Computed values

According to HSE, Cl substituting for Se in InAlSe2 (I4/mcm) (1 in 16) has a density of states N(E) averaged over approximately EF ± 0.4 eV of 0.041 states/eV per atom.

At the GGA-PBEsol level, Fe2 P4 Sr1 (I4/mmm) shows a density of states N(E) averaged over approximately EF ± 0.4 eV of 0.564 states/eV per atom.

According to r2SCAN+SOC, substitutional zinc on the niobium site (Zn_{Nb}) in A15 Nb3Pt (1 out of 24) has a density of states N(E) averaged over approximately EF ± 0.4 eV of 0.901 states/eV per atom.

According to HSE03, the (11-20) surface of PrAlH6 (R-3m) (6.3 Å film) has an E_vac − E_CBM of 2.96 eV.

At the r²SCAN level, Ga1 Mg3 Y4 (P4/mmm) shows a density of states N(E) averaged over approximately EF ± 0.4 eV of 0.827 states/eV per atom.

At the r²SCAN level, substitutional bismuth on the arsenic site (Bi_{As}) in CsH6AsC2Se2 (C2/c) (1 out of 4) shows a theoretical max. energy gap near EF of 1.986 eV and a theoretical energy gap between occupied and unoccupied states of 1.986 eV.

At the HSE level, Cu4SiGeS6 (P1) shows a theoretical Eg of 1.82 eV.

At the BEEF-vdW level, Ag2 Cu1 In4 (C2/m) shows a theoretical Eg of 0.00 eV.

At the optPBE-vdW level, Ta2Co2AlSb (I-42d) (remark: doubtful) shows a CBM effective mass of 1.18 mₑ.

At the MS-PBEl level, Co2 Cu4 Ge1 O10 Si1 (Cm) shows a density of states N(E) averaged over approximately EF ± 0.4 eV of 0.205 states/eV per atom, a spin polarization near EF of -6.60 % and a highest spin magnetic moment among all atomic sites of 2.672 μB.

At the PET-OMat-S (machine-learned potential) level, a neutral boron vacancy defect (v_{B}) (site 1 of 5) in As2 B5 In1 N4 (Cm) (36-atom cell, chemical potentials of the pure elements) shows an energy of formation of 0.60 eV.

According to LDA, In3 Mg19 Sn2 (P1) (two dopants in close proximity) (remark: doubtful: it includes the strain energy of another functional's geometry) has a pair association energy (negative favors association) of 0.139 eV.

According to GGA-PBEsol, Ag1 Al1 La4 Zn2 (R-3m) has an atomic volume of 25.8 Å³/atom.

According to HSE, C3 Ti2 W2 (R3m) has a density of states N(E) averaged over approximately EF ± 0.4 eV of 0.296 states/eV per atom.

At the HSE level, the B-tantalum pentoxide (001) surface (C2/c) (13.4 Å thick film) shows a theoretical Eg of 4.30 eV. In the lab, bulk Ta2O5 (phase not stated) shows a band gap of 3.85 eV (crystalline).

According to GGA-PBEsol, Co1 Fe1 Mn1 Pd1 (P4mm) has a density of states N(E) averaged over approximately EF ± 0.4 eV of 1.237 states/eV per atom, a spin polarization near EF of 12.46 % and a highest spin magnetic moment among all atomic sites of 2.685 μB.

At the GGA-PBEsol level, the Ir2 Pd1 Y4 (0001) surface (R-3m) (15.6 Å thick film) shows a density of states N(E) averaged over approximately EF ± 0.2 eV of 0.579 states/eV per atom.

At the LDA level, FeSi2 (P4/mmm) shows a density of states N(E) averaged over approximately EF ± 0.4 eV of 0.405 states/eV per atom.

According to HSE, substitutional palladium on the platinum site (Pd_{Pt}) (site 2 of 2) in Al1 Pt2 (Pnma) (x_Pd = 12.5%) has a density of states N(E) averaged over approximately EF ± 0.4 eV of 0.275 states/eV per atom.

At the r²SCAN level, the Au2 Hf2 In1 (100) surface (P4_2/mnm) (11.2 Å thick film) shows a surface energy σ of 1.84 J/m^2.

According to LDA, a neutral gallium vacancy defect (v_{Ga}) (next to 3 As and 1 Sb) in As2 Ga4 P1 Sb1 (Pm) (32-atom cell, chemical potentials of the pure elements) (remark: doubtful: it includes the strain energy of another functional's geometry) has an energy of formation of 2.46 eV.

According to optB88-vdW, the (11-20) surface of KScSe2 (R3m) (5.9 Å film) (remark: doubtful: it includes the strain energy of another functional's geometry) has a surface energy σ of 0.71 J/m^2.

At the optB88-vdW level, the (100) surface of tetragonal YOCl (P4/nmm) (3.9 Å film) shows an E_vac − E_CBM of 2.21 eV.

According to r²SCAN, a neutral silver antisite on the copper site (Ag_{Cu}) in Ag1 Cu4 Sn1 (F-43m) (24-atom cell, chemical potentials of the pure elements) has an energy of formation of 0.53 eV.